Computed values

| compound | symmetry | case | functional | remark | result |
|---|---|---|---|---|---|
| β-Si3N4 | P63/m | interstitial H next to interstitial H, charge -1, spin 1/2, about Cs symmetry, nucleus: Si with 4 N at 1.74 to 1.85 Å, with the most spin, mean of 2 alike | r2SCAN on HSE06 geometries | this charge is never the stable one; the isotropic part lacks core polarization | isotropic HFCC of ²⁹Si -90.5 MHz; anisotropic ²⁹Si hyperfine constant b (A∥ = a + 2b) -24.2 MHz |
| atomic F adsorbed on hydroxylated α-Al2O3(0001), with 5.1 terminal OH and 5.1 bridging OH per nm² | - | adsorbate density 0.73 nm^-2 | HSE06-D3//r2SCAN+rVV10 | not checked against measurements; the gap nearly closes, so it's sensitive to the cell and method; a bond of the surface opens | E_ads (negative for stable adsorption) -1.76 eV; E_ads (vs. ½ F2) -0.99 eV |
| amorphous indium gallium zinc oxide with an atomic ratio of In:Ga:Zn = 3:1:1 | - | Zn atom (bonded to 4 O; 2.84 Å from the defect) at interstitial H (charge +1; as a hydroxyl; nearest metals In at 2.5 Å, Zn at 2.6 Å, In at 2.8 Å, In at 2.8 Å and Zn at 2.8 Å) | r2SCAN | such values missed their lab check; a learned potential made the glass; includes a lasting rearrangement of the glass | C_Q(⁶⁷Zn) 23.3 MHz; asymmetry η_Q of the quadrupole coupling tensor 0.09 |
| cubic NiAl (nickel monoaluminide) | Pm-3m | freestanding 0.72-nm-thick (100)-oriented thin film, 5 atomic planes thick, aluminum outermost on each side | PBEsol on rescaled r2SCAN geometries | not checked against measurements | E − E_bulk per atom (0 K, μ of excess atoms set to that of metallic Al) 0.312 eV atom⁻¹; surface energy per nominal area at 0 K (excess atoms referenced to Al metal) 1.53 J/m2 |
| Br + Lu system (two neutral atoms in free space) | - | most stable electronic state found, E = 0 for the dissociated atoms | scalar-relativistic r2SCAN | not checked against measurements | interaction energy ΔE_int at 0.8 Å 508.1 eV; interaction energy ΔE_int at 0.9 Å 314.9 eV; interaction energy ΔE_int at 1 Å 199.4 eV; interaction energy ΔE_int at 1.1 Å 128.0 eV; interaction energy ΔE_int at 1.2 Å 83.88 eV; interaction energy ΔE_int at 1.3 Å 55.49 eV |
| bare Ru(0001) surface | - | reaction Ru(EtCp)(NC4H4) → C11H12NRu* + H* (by C-H scission; Ru(EtCp)(NC4H4) = (ethylcyclopentadienyl)(pyrrolyl)ruthenium) at a full inhibitor layer of acetic acid (bound by AcOH → C2H3O2* + ½ H2; 7.6 per nm²), less one molecule per cell,, lateral cell area 1.57 nm², under 10 Pa of gas | transition-state theory on rev-vdW-DF2//r2SCAN+rVV10 | not checked against measurements; the top may be a constrained point on the way into the layer; with estimated vibrations | Arrhenius activation energy for reaction from the adsorbed state (250 °C) 1.69 eV; log10(k/s⁻¹) from the adsorbed state at 250 °C -3.7; log k_b (base 10, backward reaction, s⁻¹) at 250 °C 8.3; log10 of the probability of reaction per gas-surface collision at 250 °C -17.7 |
| Ni-doped Σ19 (116)[1-10] symmetric tilt grain boundary of bcc Mo | - | 1.63 solutes per nm² of boundary | PBEsol | the same calculation in r2SCAN missed its lab check | impurity segregation energy at its preferred segregation site, relative to its preferred site in bulk molybdenum (negative if bound) -1.71 eV |
| amorphous indium gallium zinc oxide with an atomic ratio of In:Ga:Zn = 2:1:2 | - | Zn atom (bonded to 5 O at 1.96 to 2.29 Å), pristine, quenched model 1 | HSE06 on r2SCAN geometries | such values missed their lab check; a learned potential made the glass | C_Q(⁶⁷Zn) -26.3 MHz |
| PtAl2 | Fm-3m | interstitial O, under 1 bar of O2, if no compound forms | r2SCAN | not checked against measurements; a lower, broken-up form of the interstitial isn't counted; beyond the dilute limit, so only a formal value | log10 of the oxygen solubility (atoms per host atom) at 100 °C 19.2; log10 of the oxygen solubility (atoms per host atom) at 400 °C 9.1; log10 of the oxygen solubility (atoms per host atom) at 800 °C 4.4 |
| Si0.5Ge0.5(100) 2×1 with a single F bonded to each dimer atom | - | etch step (*Ge)(*GeF)(*Si)SiF + H(g) → (*Ge)(*Si)SiHF + *GeF• (H• breaking the Si-Ge dimer bond, from the Si side), initial first coordination shell of one Si: F, Si, Ge and Ge at 1.59, 2.36, 2.39 and 2.47 Å respectively, in-plane cell area 1.22 nm² | HSE06-D3(BJ)//r2SCAN+rVV10 | not checked against measurements; one random arrangement of the alloy | reaction energy from the separated reactants to the product -1.78 eV |
| interstitial hydrogen near the interface between Si4O5N2 and Si(001) | - | 0.1 Å into the Si from interface 1, bonded to 1 N at charge +1, bonded to 1 Si at charge -1 | HSE06 | one site in one model; this method missed its lab check | U_eff = E(q+1) + E(q−1) − 2E(q) at q = 0 -0.60 eV |
| Ag(110) substrate with a pseudomorphic Pt coating | - | - | rev-vdW-DF2 | the same calculation in r2SCAN+rVV10 missed its lab check on wetting | wetting energy per atom for monolayer 1 (relative to unstrained bulk metal, negative if wetting is favorable) 0.73 eV; excess surface energy of the monolayer-covered substrate over the bare substrate, bulk-metal reference 0.98 J/m2; subsurface burial energy of the first monolayer, per atom (negative if burial is favored) -0.57 eV |